Task: estimate the TM result for Bi substituting for Sn in SnSi2As4 (P-42m) (1 in 4) (remark: doubtful: it includes the strain energy of another functional's geometry).
Answer: substitution energy E_sub 0.94 eV

Q: What does PBEsol give for a neutral native Si interstitial (Si_i) in SnSi5Ge6 (P2) (simulation box of 24 atoms)?
A: The maximum spin magnetic moment on a single atom is 0.003 Bohr magnetons.

Q: What does SCAN give for Ag substituting for Pd (site 2 of 3) in Mg2Pd3Sn2 (R3m) (1 in 12)?
A: The near-Fermi-level density of states (DOS, window half-width ≈ 0.4 eV) is 0.364 states/eV per atom.

Q: What does DD-r2SCANH give for In replacing Ta (In_Ta) in orthorhombic lanthanum tantalate (on 1 of 4 sublattice sites) (remark: doubtful)?
A: The theoretical maximum gap around the Fermi energy is 2.982 eV.

Q: What does r2SCAN+rVV10 give for the (11-20) surface of NiCo2Ge2 (P-6m2) (5.8 Å film) (remark: not the ground state)?
A: The near-Fermi-level density of states (DOS, window half-width ≈ 0.2 eV) is 0.711 states/eV per atom, the spin polarisation near the Fermi level is -31.57 % and the maximum spin magnetic moment on a single atom is 1.506 Bohr magnetons.

Task: estimate the PBEsol result for vanadium replacing Zr in Zr3Mo3N4 (R32) (on 1 of 12 sublattice sites).
Answer: substitution energy E_sub 1.08 eV

Task: estimate the r2SCAN result for FePt4Pd4 (I4/mmm).
Answer: theoretical electronic band gap 0.00 eV

Q: What does r2SCAN give for Re replacing Mn (Re_Mn) in MnFeSn4 (I422) (on 1 of 4 sublattice sites)?
A: The lattice parameter a is 6.670 angstrom, the c-axis length is 5.394 angstrom, the ⟨dNN⟩ (dopant site, 10-fold coordination) is 2.797 angstrom and the ΔV_atom/V_atom is -0.505 %.